DFT results

Crystal, Symmetry, Theory, Remark, Highest zone-center phonon frequency [cm⁻¹]
Nb6 Rh1 W1, I4/mmm, PET-OMAD-S (machine-learned potential), without LO-TO splitting, 221